Calculated properties

the aqueous equilibrium [Ga(H2O)6]³⁺ + C8H4O4²⁻ ⇌ [Ga(C8H4O4)(H2O)4]⁺ + 2 H2O (ligand, in any protonation state: phthalate) was studied in LC-ωPBE-D3(BJ)/SMD//B3LYP-D4 with no outer waters (remark: the same calculation in ωB97M-V/SMD missed its lab check; the method's mean absolute error on like measurements is 10.4 log units), where its log10 of the binding constant at 25 °C equals 21.8.